Computed values

wurtzite gallium nitride in P6<sub>3</sub>mc, pair made of Li at an interstitial site and Mn on the Ga site, charge 0, spin 5/2, about Cs symmetry, nucleus: Mn with 4 N at 1.99 to 2.15 Å and 1 Li at 2.31 Å, part of the defect and with the most spin | DD-PBE0 on HSE06 geometries (remark: not checked against measurements) | ⁵⁵Mn NQCC (eQV_zz/h): -42.9 MHz